DFT results

DFT (r2SCAN) run on Pu2Ga3Al [P63/mmc] finished: magnetic moment = 0.00 μB per atom
r2SCAN+rVV10 run on ordered MgSe0.5S0.5 [R-3m] finished: magnetic moment = 0.00 μB per atom
DFT (r2SCAN) run on ZnGaSnSb3 [I-42d] finished: magnetic moment = 0.00 μB per atom
DFT (r2SCAN) run on MgB2O4 (magnesium metaborate) [C2/c] finished: magnetic moment = 0.00 μB per atom
r2SCAN+rVV10 run on ZnCd2CaSe4 [I-4] finished: magnetic moment = 0.00 μB per atom
hybrid DFT (HSE06) run on AlCuSeS [I212121] finished: magnetic moment = 0.00 μB per atom
r2SCAN+rVV10 run on NaGeTaO5 [C2/c] finished: magnetic moment = 0.00 μB per atom
hybrid DFT (HSE06) run on Ga4SiO8 [C2/m] finished: magnetic moment = 0.00 μB per atom
DFT (r2SCAN) run on CaSiO3 (calcium metasilicate) [Pbca] finished: magnetic moment = 0.00 μB per atom
r2SCAN+U run on Ti2MgO4 [I41/a] finished: magnetic moment = 0.00 μB per atom
r2SCAN+rVV10 run on Ti3Mg2O8 [P31c] finished: magnetic moment = 0.00 μB per atom
DFT (r2SCAN) run on AlAg3Mg [P21/c] finished: magnetic moment = 0.00 μB per atom
hybrid DFT (HSE06) run on Al2TeS2 [Cc] finished: magnetic moment = 0.00 μB per atom
vdW-DF3-opt2 run on TaTe5 [Cmcm] finished: magnetic moment = 0.00 μB per atom
DFT (r2SCAN) run on W2N (ditungsten nitride) [P63/mmc] finished: magnetic moment = 0.00 μB per atom
r2SCANh run on MoTiN2 [Pmmn] finished: magnetic moment = 0.00 μB per atom
r2SCAN+rVV10 run on CrO5P [Pnma] finished: magnetic moment = 0.00 μB per atom
r2SCAN+rVV10 run on Cd2SiS4 [I-42m] finished: magnetic moment = 0.00 μB per atom
hybrid DFT (HSE06) run on BaLaInO4 (barium lanthanum indate) [Pca21] finished: magnetic moment = 0.00 μB per atom
r2SCAN+U run on W2GaNaO8 [C2/c] finished: magnetic moment = 0.00 μB per atom
DFT (PBEsol) run on InPtLi2 [F-43m] finished: magnetic moment = 0.00 μB per atom
DFT (r2SCAN) run on MgLa4Si3O13 [P63] finished: magnetic moment = 0.00 μB per atom
DFT (r2SCAN) run on Ta7Ni6 [R-3m] finished: magnetic moment = 0.00 μB per atom
DFT (r2SCAN) run on BaHfB2O6 [R-3c] finished: magnetic moment = 0.00 μB per atom